First-principles data

formula & system & method & remark & E$_{bind}$ vs. free atom (> 0 if bound) [eV] \\
\hline
a single Nb adatom on θ-TaN(0001), with a full layer of NH in the places of the next N & unreacted with the surface & r²SCAN+rVV10 & this method missed its lab check; rests on an intact structure that is metastable against reacting with the surface; the program warned about an electronic state; the slab's magnetism may be an artefact; an idealized termination & 5.12 \\
a single Nb adatom on β-Si3N4(10-10) with 4.5 NH2 and 4.5 NH per nm² & unreacted with the surface & PBEsol & the same calculation in r2SCAN+rVV10 missed its lab check; rests on an intact structure that is metastable against reacting with the surface; the program warned about an electronic state & 1.88 \\